Simulation summary

compound	system	theory	remark	result
amorphous InGaZnO4 of low density (5.53 g/cm³)	O atom (bonded to 2 In and 1 Zn at 1.98 to 2.10 Å), defect-free, quenched sample 7	LAK on r2SCAN geometries	such values missed their lab check; a learned potential made the glass	quadrupole coupling C_Q of ¹⁷O 4.26 MHz
gaseous ZrF4(OMe2)	name: (dimethyl ether)tetrafluorozirconium	PBE0-D3(BJ)//ωB97X-D3(BJ)	not checked against measurements; the ion is at best metastable	anion vertical detachment energy 1.12 eV